crystal & system & functional & remark & Arrhenius activation energy of desorption of the gaseous product (250 °C) [eV] & log10 of the rate constant of desorption of the gaseous product in s⁻¹ (250 °C) \\
\hline
amorphous SiO2 with 4.1 OH per nm², carrying the product of O-H* + Ru(dmpd)2 → O-Ru(dmpd)* + Hdmpd & reaction Ru(dmpd)* + H2 → RuH* + Hdmpd, in-plane cell area 1.45 nm², pressure of the gas 10 Pa & transition-state theory on rev-vdW-DF2//r2SCAN+rVV10 & not checked against measurements; one patch of a glass that a learned potential made; the precursor's own reaction is doubtful; the slab has a lower form & 3.00 & -8.2 \\